Computed values

According to r2SCAN shifted to the HSE06 gap, wurtzite-derived Zn2PN3 has a zero-frequency electronic refractive index of 2.14, an optical dielectric constant of 4.59, a n(589 nm) of 2.18, an optical birefringence (λ → ∞) of 0.008, a birefringence Δn at 589 nm of 0.009 and an Abbe value of 40.
According to r2SCAN shifted to the HSE06 gap, β-Mg3As2 (space group #164) has a zero-frequency electronic refractive index of 3.02, an optical dielectric constant of 9.10, a n(589 nm) of 3.47, an optical birefringence (λ → ∞) of 0.131, a birefringence Δn at 589 nm of 0.235 and a direct absorption edge (α = 1 μm⁻¹) of 2.12 eV.
According to r2SCAN+rVV10 shifted to the HSE06 gap, CaTcCl6 (space group #12) has a zero-frequency electronic refractive index of 1.85, an optical dielectric constant of 3.44, a n(589 nm) of 1.92, an optical birefringence (λ → ∞) of 0.070, a birefringence Δn at 589 nm of 0.074 and an Abbe value of 15.
According to r2SCAN shifted to the HSE06 gap, RbK3Cr2O8 (space group #164) has a zero-frequency electronic refractive index of 1.78, an optical dielectric constant of 3.15, a n(589 nm) of 1.83, an optical birefringence (λ → ∞) of 0.028, a birefringence Δn at 589 nm of 0.031 and an Abbe value of 20.